compound  space group  case  observed  functional  remark  average electron effective mass [m0]
MgNb2S4  Pnnm  -  -  r²SCAN  doubtful  0.59
2H-AgAlO2  -  -  -  MS2  -  0.48
Na4TeO5  I4  -  -  PBEsol  -  0.47
Mg2O3Se2Zn3  P1  keeping the Mg2Zn3S2O3 lattice  -  HSE06  -  0.21
ordered Cd0.2Mg0.8O  I4/mmm  -  -  PBEsol  -  0.32
fcc Ar  Fm-3m  at a pressure of 3 GPa  Ar (solid, Fm-3m) at ambient pressure: electron mass 0.5 m_e (from Wannier series of Xe impurity, impurity exciton spectra)  SCAN  -  0.50
Al4BGaP6  Cm  ε_[010] = +2%, uniaxial  -  HSE06  -  0.37
GeO8SnSr4  Cmmm  -  -  LAK  -  0.39
Cd7STe6  I-4m2  on the lattice of Hg7STe6  -  PBEsol+D3  -  0.05
Sr2AlNbO6  Fm-3m  -  -  r²SCAN  -  0.94
perovskite KNiF3  Pm-3m  -1.5% biaxial strain in the (001) plane  -  PBEsol  -  2.35
C5H9NO3S  P1  -  -  HSE06+D3  -  2.84
Hf2FePtSb2  I-42d  -1.2% biaxial strain in the (001) plane  -  HSE06  doubtful: the k-points may have missed a band edge, or a crossing of bands  1.17
Pb2CdO2I2  C2/m  -  -  vdW-DF-cx  doubtful  0.39
beta-Ge3N4  P63/m  +3.6% shear strain between [1-100] and [11-20]  -  MS0  -  0.24
Cd6MgS6Se2Zn  Fmm2  +3.6% biaxial strain in (010), no Poisson relaxation  -  PBEsol  -  0.11
Cl5Cs2In  P4/mmm  +1% [100] uniaxial strain, lateral dimensions fixed  -  r²SCAN  -  0.66
AlO4W  C2/m  (100) in-plane biaxial strain of +3%  -  PBEsol  doubtful  2.21
Br2Cl4Hf3  P3m1  (0001) in-plane biaxial strain of -2.25%  -  HSE06+D3  -  0.51
ilmenite-type CaO3Sn  -  +2.25% shear, axes [0001] and [1-100]  -  GLLB-SC  -  0.45
BaSrHfS4  Cmmm  +1% biaxial strain in the (001) plane, other dimensions held  -  HSE06  doubtful  0.27
Mg2HfZrN4  P2/m  -  -  HISS+SOC  doubtful  0.36
PdSSi  Pca21  -  -  MS-B86bl  -  0.20
AlLuO3  R-3c  -  -  PBEsol  -  0.33